Computed values

| formula | space group | method | DOS near E_F (about ±0.4 eV) [states/eV per atom] |
|---|---|---|---|
| TiCu5 | Cmmm | r2SCAN+rVV10 | 0.677 |